DFT results

| Compound | Space group | Functional | Mean Bader basin volume V_Bader of Ga [Å³] | Mean Bader basin volume V_Bader of Sn [Å³] |
|---|---|---|---|---|
| Ga5Sn | Immm | r²SCAN | 19.1 | 24.8 |